Calculated properties

We ran r2SCAN on the (001) surface plane of Cu$_6$GaGe (copper gallium germanide) (space group No. 123) and found that its surface energy is 1.42 J/m2. We ran r2SCAN on the Co$_2$CuHf$_3$InSb$_2$ (010) surface (space group No. 44) (spin-restricted) and found that its surface energy is 1.84 J/m2.